Formula  Symmetry  Theory  Result
Ta3Mn7FeAl  P3m1, #156  DFT (r2SCAN)  elastic constant (C11) 264 GPa; elastic constant (C12) 62.0 GPa; elastic constant (C13) 60.7 GPa; elastic constant (C33) 309 GPa; elastic constant (C44) 92.7 GPa; elastic constant (C14) 2.6 GPa
CsV2O5  P21/c, #14  r2SCAN+U  elastic constant (C11) 26.6 GPa; elastic constant (C12) 21.6 GPa; elastic constant (C13) 10.2 GPa; elastic constant (C22) 86.1 GPa; elastic constant (C23) 27.5 GPa; elastic constant (C33) 70.4 GPa
ordered Hg0.5Cd0.5I  R3m, #160  r2SCAN+rVV10 shifted to the HSE06 gap  theoretical onset above band gap 0.17 eV; onset of direct absorption at 10 per μm 3.10 eV; direct absorption at 589 nm 0.00 per μm; efficiency of an ideal solar cell 0.5 μm thick by direct absorption 8.9 %
Co4RhPt3  C2/m, #12  DFT (r2SCAN)  electrons per atom (filled shells, Co 3d) 7.7; band centre from the Fermi level (filled shells, Co 3d) -2.86 eV; electrons per atom (filled shells, Rh 4d) 8.3; band centre from the Fermi level (filled shells, Rh 4d) -2.69 eV; electrons per atom (filled shells, Pt 5d) 9.0; band centre from the Fermi level (filled shells, Pt 5d) -3.92 eV
LiTlMoCl6  C2, #5  r2SCAN+U+rVV10  effective density of valence states at 300 K 5e+19 per cm³; distance to the next valence band of its spin 0.38 eV; distance to the valence top of the other spin 0.14 eV
CaPdZnAl  R3m, #160  DFT (r2SCAN)  colour CIELAB (L*) 82; colour CIELAB (a*) 6; colour CIELAB (b*) 11; colour CIELAB (C*) 13
SrAgGa  P-6m2, #187  DFT (r2SCAN)  permittivity at 633 nm (ε1) -12; permittivity at 633 nm (ε2) 7.6
Sr2AgRhO5  Cmcm, #63  DFT (r2SCAN)  nearest neighbours (Rh–O) 1.90 Å; nearest neighbours (Ag–O) 2.22 Å; nearest neighbours (Sr–O) 2.50 Å